DFT results

Compound  Space group  Case  measured  Theory  Remark  Result
Cs2InBr5  P4/mmm  -  -  PET-MAD-S 1.6 (machine-learned potential)  -  E_f -1.71 eV/atom
Au3CuIn  #14  (001) facet, 12.5 Å thin film  -  DFT (r2SCAN)  -  surface energy 0.94 J m-2
orthorhombic LaInO3  #62  Lu substituting for La (Lu_La), 1 out of 8  -  PET-OMat-S (machine-learned potential)  -  substitution energy 0.10 eV
Bi2SiO5  Cmc21  -  -  M06-HF  -  photon energy at which the absorption coefficient reaches 10 μm⁻¹ 11.58 eV; 589 nm reflectivity 7.070 %; n at 589 nm 1.724; extinction coefficient k at 589 nm 0.000; n at 193 nm 1.826; extinction coefficient k at 193 nm 0.000
ordered Rb0.5Na0.5HgBr3  #148  -  -  hybrid DFT (HSE06)  doubtful: it includes the strain energy of another functional's geometry  E_f -1.10 eV/atom
RbNiBr3  #194  (11-20) facet, 10.9 Å thin film  -  r²SCAN+rVV10  not the ground state  largest local magnetic moment (spin contribution) 1.556 μB
Ag2SbS3  #44  (010) facet, 11.8 Å thin film  -  PBEsol+D3(BJ)  doubtful: the cell's symmetry or starting geometry may have kept it from a lower structure  DOS within ~0.2 eV of EF 0.303 states/eV per atom
Rb2VCl3F  #71  -  -  DFT (r2SCAN)  not the ground state  E_f -2.29 eV/atom
Sc4Ir7Ge6  #229  Ti substituting for Sc (Ti_Sc), 1 out of 8  -  DFT (r2SCAN)  -  lattice parameter a 8.130 Å; mean dopant-site bond length (CN = 12) 2.868 Å; change in cell volume per atom -0.593 %
SrCrNiP2  #22  -  -  DFT (r2SCAN)  -  mean atomic volume 17.3 Å^3/atom
PtAgCu2  #123  -  -  hybrid DFT (HSE06)  -  theoretical bandgap 0.00 eV
TaW3Mo8  #71  (001) facet, 4.7 Å thin film  -  WC  -  workfunction 3.58 eV
Ba5La3S8  R-3m  Cs substituting for Ba (site 2 of 3), 1 in 10  -  DFT (PBEsol)  -  substitution energy 2.01 eV
BaTlO6I  P312  N substituting for O, 1 in 18  -  hybrid DFT (HSE06)  -  theoretical largest energy gap near the Fermi level 2.554 eV; theoretical energy of the lowest unoccupied state relative to the highest occupied state 2.554 eV; total spin magnetic moment of the cell 1 μB; largest local magnetic moment (spin contribution) 0.776 μB
Mn3GaN  #166  -  Mn3GaN (cubic, Pm-3m): ordered moment = 2.34 μB (for Mn, 4.2 K)  DFT (r2SCAN)  -  DOS within ~0.4 eV of EF 0.586 states/eV per atom; spin polarization P close to the Fermi level -30.29 %; largest local magnetic moment (spin contribution) 3.301 μB
RuPtAl4  R-3m  neutral Ru-on-Al antisite (4-fold site), 24-atom cell  -  MS2  -  DOS within ~0.4 eV of EF 0.520 states/eV per atom
La2InGa4Al3  P-4m2  Au substituting for Ga (site 1 of 3), 1 in 12  -  mBEEF  -  DOS within ~0.4 eV of EF 0.401 states/eV per atom
ordered CrTa0.5Nb0.5F6  #139  -  -  PET-OMat-S (machine-learned potential)  doubtful: it relaxed to a cell whose proportions differ from the given one's by over 8%  mean atomic volume 19.1 Å^3/atom
MgTi2O5  C2/c  V substituting for Ti, 1 in 12  -  DFT (PBEsol)  -  theoretical energy of the lowest unoccupied state relative to the highest occupied state 0.399 eV
Ti3Ag3S8  R-3m  Sn substituting for Ti, 1 in 6  -  PET-MAD-S 1.6 (machine-learned potential)  -  substitution energy 3.07 eV
Ta2WB2  #127  -  -  AM05  doubtful: it includes the strain energy of another functional's geometry  E_f -0.77 eV/atom
Ba2CaB2S6  #12  -  -  PBEsol+D3  -  theoretical bandgap 2.02 eV
RbNdO2  #166  (11-20) facet, 3.6 Å thin film  -  MS-B86bl  -  largest local magnetic moment (spin contribution) 2.663 μB
Ag3Te  #221  neutral missing Te atom (v_Te), 32-site supercell  -  hybrid DFT (HSE06)  -  DOS within ~0.4 eV of EF 0.200 states/eV per atom
Zr4NiGe  #97  -  -  DFT (r2SCAN)  -  DOS within ~0.4 eV of EF 1.055 states/eV per atom
GaMg3  #221  -  -  PET-MAD-S 1.6 (machine-learned potential)  -  mean atomic volume 20.0 Å^3/atom
La2IrRh3Ga4  P-4m2  neutral Ga vacancy (next to 1 Ga, 2 Ir and 2 Rh), 30-atom cell, from the pure elements  -  PET-MAD-S 1.6 (machine-learned potential)  -  energy of formation 2.51 eV
Ag2Zn3Ga2  #12  (100) facet, 17.3 Å thin film  -  r²SCAN+SOC  -  theoretical bandgap 0.00 eV
orthorhombic SiAs2  -  freestanding sheet, 2 monolayers  -  HSE06+D3  -  E_vac − E_CBM 3.73 eV
LaScAl2  #123  (110) facet, 7.5 Å thin film  -  DFT (PBEsol)  -  theoretical bandgap 0.00 eV
Mg6Pd2Cu  #164  -  -  PET-MAD-S 1.6 (machine-learned potential)  -  incompressibility 62 GPa
ZrMo3S8  #187  -  -  r²SCAN+D3(BJ)  -  lattice parameter a 3.263 Å; c 24.62 Å